CCSD(T)//ωB97X-D3(BJ) gives the reaction PH(CF3)(g) + e⁻ → PH⁻(g) + CF3⁺(g) + e⁻ (remark: not checked against measurements) a thermochemical threshold energy at 0 K of 10.88 eV.
B2GP-PLYP-D3(BJ)//ωB97X-D3(BJ) predicts that the gas-phase dissociative electron attachment e⁻ + PMe2(NEt2) → PMe2⁻ + NEt2 (remark: not checked against measurements) has a thermochemical threshold energy at 0 K of 2.38 eV.
PBE0-D3(BJ)//ωB97X-D3(BJ) gives the dissociation of an isolated CH2FO molecule into CH2F and O⁻ upon capture of a free electron (parent molecule: fluoromethoxy radical) (remark: not checked against measurements) a thermochemical threshold energy at 0 K of 3.05 eV.
CCSD(T)//ωB97X-D3(BJ) gives the gas-phase dissociative ionization e⁻ + GaEt2 → GaEt + C2H5⁺ + 2 e⁻ (remark: not checked against measurements) a thermochemical threshold energy at 0 K of 9.32 eV.
B2GP-PLYP-D3(BJ)//ωB97X-D3(BJ) predicts that the gas-phase dissociative ionization e⁻ + WEtF5 → WF5 + C2H5⁺ + 2 e⁻ (remark: not checked against measurements) has a thermochemical threshold energy at 0 K of 10.07 eV.
PBE0-D3(BJ)//ωB97X-D3(BJ) gives the Cl-loss channel forming Mo(CO)2⁻ in DEA to gaseous MoCl(CO)2 (remark: not checked against measurements; a ground state's spin is unsure) a thermochemical threshold energy at 0 K of 3.04 eV.
B2GP-PLYP-D3(BJ)//ωB97X-D3(BJ) predicts that the gas-phase EI fragmentation Sc(OH) + e⁻ → [OH]⁺ + Sc + 2e⁻ (remark: not checked against measurements) has a thermochemical threshold energy at 0 K of 17.83 eV.
r²SCAN-D4//ωB97X-D3(BJ) gives the reaction BCl2(NH2)(g) + e⁻ → BCl2⁻(g) + NH2(g) (remark: not checked against measurements) a thermochemical threshold energy at 0 K of 4.36 eV.
ωB97M-V//ωB97X-D3(BJ) predicts that the gas-phase ion-pair formation e⁻ + AlCp → Al⁺ + Cp⁻ + e⁻ (remark: not checked against measurements) has a thermochemical threshold energy at 0 K of 7.98 eV.
r²SCAN-D4//ωB97X-D3(BJ) predicts that the gas-phase dissociative electron attachment e⁻ + ZnCl2(py) → ZnCl(py)⁻ (as loosely held pieces) + Cl (py: pyridine) (remark: not checked against measurements) has a thermochemical threshold energy at 0 K of 3.06 eV.
ωB97M-V//ωB97X-D3(BJ) predicts that the gas-phase ion-pair formation e⁻ + AuMe(N2) → Au(N2)⁻ + CH3⁺ + e⁻ (remark: not checked against measurements) has a thermochemical threshold energy at 0 K of 10.93 eV.
ωB97M-V//ωB97X-D3(BJ) gives the gas-phase dissociative ionization e⁻ + BCl(OEt) → BCl + OEt⁺ (rearranged) + 2 e⁻ (remark: not checked against measurements) a thermochemical threshold energy at 0 K of 10.27 eV.
CCSD(T)//ωB97X-D3(BJ) predicts that the gas-phase dissociative electron attachment e⁻ + BEt2Cl → BEtCl + C2H5⁻ (remark: not checked against measurements) has a thermochemical threshold energy at 0 K of 4.55 eV.
r²SCAN-D4//ωB97X-D3(BJ) gives the gas-phase dissociative electron attachment e⁻ + MoO2EtCl → MoO2Et⁻ (rearranged) + Cl (remark: not checked against measurements) a thermochemical threshold energy at 0 K of 1.81 eV.
ωB97M-V//ωB97X-D3(BJ) gives the gas-phase dissociative ionization e⁻ + GaHFCl → GaHCl + F⁺ + 2 e⁻ (remark: not checked against measurements) a thermochemical threshold energy at 0 K of 22.84 eV.
PBE0-D3(BJ)//ωB97X-D3(BJ) predicts that the gas-phase dissociative ionization e⁻ + ScI → Sc + I⁺ + 2 e⁻ (remark: not checked against measurements; includes a large, rough spin-orbit shift; a ground state's spin is unsure) has a thermochemical threshold energy at 0 K of 13.67 eV.
r²SCAN-D4//ωB97X-D3(BJ) predicts that the gas-phase ion-pair formation e⁻ + ZnEt(OSiMe3) → Zn(OSiMe3)⁻ + C2H5⁺ + e⁻ (remark: not checked against measurements) has a thermochemical threshold energy at 0 K of 9.20 eV.
CCSD(T)//ωB97X-D3(BJ) predicts that the dissociation of an isolated ReO2F2 molecule into ReOF2 and O⁻ upon capture of a free electron (remark: not checked against measurements; some of this molecule's thresholds have a large triples correction) has a thermochemical threshold energy at 0 K of 4.25 eV.
r²SCAN-D4//ωB97X-D3(BJ) predicts that the gas-phase ion-pair formation e⁻ + GeCl(NMe2)2 → GeCl(NMe2)⁺ + NMe2⁻ + e⁻ (remark: not checked against measurements) has a thermochemical threshold energy at 0 K of 8.71 eV.
CCSD(T)//ωB97X-D3(BJ) predicts that the gas-phase ion-pair formation e⁻ + CFI2 → CI2⁺ + F⁻ + e⁻ (remark: not checked against measurements) has a thermochemical threshold energy at 0 K of 8.98 eV.
ωB97M-V//ωB97X-D3(BJ) predicts that the gas-phase dissociative electron attachment e⁻ + MoOF2 → MoOF + F⁻ (remark: not checked against measurements) has a thermochemical threshold energy at 0 K of 2.25 eV.
PBE0-D3(BJ)//ωB97X-D3(BJ) predicts that the gas-phase dissociative ionization e⁻ + AlMe(OSiMe3) → Al(OSiMe3) + CH3⁺ + 2 e⁻ (remark: not checked against measurements) has a thermochemical threshold energy at 0 K of 11.46 eV.
r²SCAN-D4//ωB97X-D3(BJ) predicts that the gas-phase ion-pair formation e⁻ + TiCpF3 → TiF3⁻ + Cp⁺ + e⁻ (remark: not checked against measurements) has a thermochemical threshold energy at 0 K of 10.61 eV.
CCSD(T)//ωB97X-D3(BJ) gives the electron-induced loss of a singly charged chlorine cation from gas-phase CF2ClBr leaving neutral CF2Br and 2 free electrons a thermochemical threshold energy at 0 K of 16.31 eV.